Calculated properties

We ran r2SCAN+rVV10 on the reaction N-H* + Y(MeCp)3 → N-Y(MeCp)2* + MeCpH (first ligand exchange) on (0001)-oriented beta-Si₃N₄ with surface concentrations of 6.0 NH₂/nm2 and 6.0 NH/nm2 (A_cell = 1.50 nm²) (remark: not checked against measurements) and found that its binding energy of the reactant to the surface (negative if bound) is -1.11 eV, its reaction energy from separated reactants to separated products is 0.55 eV, its energy of reaction ΔE_r at the most favourable site studied (reactants and products both separated) is 0.23 eV, its reaction energy ΔE from non-interacting reactants to adsorbed products, desorption not included is -0.07 eV and its desorption energy of the gaseous byproduct is 0.62 eV.
We ran r2SCAN on substitutionally Al-doped MgZnO₂ (Pmc21, 6.25% of Zn sites, 1.3×10²¹ cm⁻³) (neutral dopants arranged periodically in an ordered alloy, fixed undoped r2SCAN cell, without spin-orbit interaction) (remark: not checked against measurements) and found that its rms electron–impurity matrix element times supercell volume at momentum transfer 0.74 Å⁻¹, 1.26 eV from the band edge is 15 eV Å³.
We ran HSE06 on the (Ti_Hf + C_O) complex in HZO (HfZrO₄) [#7] (polar orthorhombic phase, Hf and Zr in alternate (001) planes, charge -1, spin 1/2, on the O site with 2 Hf and 1 Zr at a mean 2.11 Å, about C1 symmetry, nucleus: O with 1 Hf at 2.07 Å, 2 Zr at 2.08 to 2.19 Å and 1 Ti at 2.42 Å, 2.79 Å from the atom with the most spin) (remark: this charge is never the stable one) and found that its ¹⁷O A-tensor eigenvalue of smallest magnitude is -15.8 MHz, its ¹⁷O principal hyperfine coupling constant (middle by magnitude) is -16.0 MHz, its ¹⁷O A-tensor eigenvalue of largest magnitude is -29.7 MHz and its core correction A_1c to the ¹⁷O Fermi-contact hyperfine coupling is 3.34 MHz.
When the (Hᵢ + Zn_Ga) complex in zinc-blende gallium arsenide [#216] (lowest-energy configuration for each charge state) is calculated with HSE06 (remark: it may have changed its form), the ΔE_f at -2% biaxial strain in the (001) plane, lowest-energy defect orientation, q = 0 is 89 meV.
We ran HSE06 on the Cu_Si defect in 3C-silicon carbide (3C polytype, charge +1, spin 1, about C3v symmetry, nucleus: Cu with 4 C at 2.00 to 2.03 Å, part of the defect and with the most spin) (remark: transition-metal guests' couplings missed their lab check; much of the isotropic part may be the PAW potential's error; the orbital term is left out, and may be large) and found that its ⁶³Cu isotropic hyperfine constant is -137 MHz.
We ran r2SCAN on an O atom (bonded to 1 In and 3 Zn; 3.26 Å from the defect) at an O vacancy with one H 3.7 Å away (charge -1; as H on metal; the missing O was bonded to 1 In and 2 Zn; the metals nearest to the vacant site are Zn at 1.7 Å, In at 1.8 Å, Zn at 1.8 Å, Zn at 3.0 Å and In at 3.4 Å) in amorphous In-Zn-O with In:Zn = 2:1 (remark: not checked against measurements; a learned potential made the glass; it may ionize in a larger cell; metals trap two of the electrons, and in HSE06 such forms are almost never as stable as charge +1; without the cell's charged background, about 0.2 eV higher per unit of positive charge; with the core hole its sign may differ) and found that its O 1s binding energy shift in the initial-state approximation, relative to the O mean in the pristine film is 0.48 eV and its O 1s BE shift (initial state only, same atom, defective minus pristine) is -0.04 eV.
We ran PBEsol on the band of the rock of CH3 bonded to Si (the highest in wavenumber of 3 such; 3 modes per cell) at the reacting site before the step O-SiMe3* + Al2Me6 → O-Al2Me5* + SiMe4 (earlier: SiMe3(NMe2) binds at O-H and loses NMe2 as HNMe2) on OH-terminated α-cristobalite SiO₂(101) with 4.9 single Si-OH groups per nm² (1.6 nm² per periodic cell) (remark: not checked against measurements; rough, from few k-points) and found that its absolute IR intensity A per cell (E ∥ surface, both directions summed) is 350 km/mol.
We ran ωB97M-V/C-PCM//B3LYP-D4 on the aqueous PAA + HF oxidation of the Si–Ge bond of SiH(GeH₃)(OH)–GeH₃, a SiGe cluster model (+3 explicit H2O, [preassociated etchant] = 1 M, stepwise oxidation) (remark: this method missed its lab check) and found that its Gibbs free energy of the reactant complex relative to the separated reactants at 25 °C is 23.4 kJ mol⁻¹, its relative Gibbs energy of TS1 (Si-O bond forming and H transfer, 25 °C, separated reactants taken as zero) is 71.2 kJ mol⁻¹, its Gibbs free energy change for forming the intermediate adduct from the separated reactants at 25 °C is 70.9 kJ mol⁻¹, its relative Gibbs energy of transition state 2 (separated reactants = 0), Ge–O formation with Si–Ge and O–O cleavage and 2 H transfers, 25 °C is 82.4 kJ mol⁻¹ and its Gibbs free energy of the product complex relative to the separated reactants at 25 °C is -430.8 kJ mol⁻¹.
We ran r2SCAN molecular dynamics on one impact of a neutral 35 eV Ar atom on substrate-free single-layer h-BN (incident along the normal, aimed at a point 0.1 Å from the middle of the widest gap between the top atoms, on a line that passes 1.35 Å from N at the top and 1.38 Å from B at the top, slab at 0 K) (remark: not checked against measurements; one trajectory, not a mean) and found that its N_broken (slab bonds, final) is 0.00.
We ran RPBE on O diffusion along the (21-31) twin boundary in hcp Ru (remark: the same calculation in r2SCAN missed its lab check) and found that its relative energy of substitutional O, referenced to the most stable O state there is 0.53 eV and its relative energy of interstitial O, referenced to the most stable O state there is 0.00 eV.
We ran G0W0@ωB97X-D3(BJ)//ωB97X-D3(BJ) on gaseous GeH(NH2)3 (name: triaminogermane) and found that its binding energy of the occupied level numbered 7 from the HOMO, degenerate sets counted once is 16.2 eV, its binding energy of the occupied level numbered 8 from the HOMO, degenerate sets counted once is 16.6 eV and its binding energy of the occupied level numbered 9 from the HOMO, degenerate sets counted once is 18.1 eV.
When lanthanum-doped ZrO₂ in the polar Pca2_1 phase, La on 6.25% of cation sites with compensating V_O on 1.56% of O sites ((001)-oriented film at -3% epitaxial strain, biaxial, one Zr₃₀La₂O₆₃ special quasirandom structure, uniform switching through the Pbcm phase, oxygen ions passing through the cation planes) is calculated with r2SCAN (remark: not checked against measurements), the polarization reversal barrier is 104.1 meV per formula unit, the E_reversed − E_initial (dopants fixed in place) is 6.4 meV per formula unit and the half of the polarisation reversal 2P_s along the c-axis is 62.7 μC cm⁻².
We ran HSE06 on interstitial B in GaAl3P4 [P-43m] (an ordered alloy) (remark: a lower state may be missing; a charge may not be stable; this method missed its lab check) and found that its E(0/+) - E_VBM is 1.73 eV, its E_CBM - E(0/+) is 0.58 eV, its E(−/0) - E_VBM is 1.86 eV and its E_CBM - E(−/0) is 0.45 eV.
When W-O bond breaking by acid hydrolysis (H₃O⁺, aqueous) in the WO₂(OH)-OWO₂OH cluster model of WO₃ (3 additional explicit water molecules, 1 M etchant, hydrolysis) is calculated with ωB97M-V/SMD//B3LYP-D4 (remark: this method missed its lab check; includes the metal's uptake of water; the metal may hold too few waters; forms with a further bridge, which can be much lower, were left out), the reactant complex (RC) electronic energy relative to infinitely separated reactants is -106.3 kJ mol⁻¹, the E_el(TS) − ΣE_el(isolated reactants) for W–O cleavage is -58.5 kJ mol⁻¹ and the E_elec(PC) rel. to isolated reactants is -67.6 kJ mol⁻¹.
We ran r2SCAN+rVV10//rev-vdW-DF2 on MoBr₃ adsorbed on the Si-terminated Mo₃Si(110) surface precovered with 17.7 Si atoms/nm² (slab cell with a surface area of 1.35 nm²) (remark: the same calculation in rev-vdW-DF2 missed its lab check on clean surfaces; the surface itself rearranges; an adsorbed state may be short-lived; the search may have missed a lower arrangement of the layer) and found that its ΔE_ads (negative for stable adsorption) is -4.16 eV and its E_ads − E_ads(clean surface), positive if weaker is 0.13 eV.
When NiSi deposited by thermal ALD on Ni/Si-terminated NiSi(010) (axes b < a < c), NiCl₂ then SiCl₄ then H₂ (doses: 10 Pa for 2 s then 100 Pa for 10 s then 100 Pa for 10 s, with 5 s purges) is calculated with a mean-field microkinetic model on r2SCAN+rVV10//rev-vdW-DF2 (worse than guessing on published processes) (remark: this model missed its lab check; growth may be false or begin too cold, as the functionals may put it too far downhill; growth from the precursor alone may be false; saturation is unsure, as dense layers rebuild the surface; no growth of NiSi, with solid NiCl2 favoured), the net Ni atom uptake per ALD cycle at 100 °C is 0.097 atoms/nm² and the net Si atom uptake per ALD cycle at 100 °C is 0.00 atoms/nm².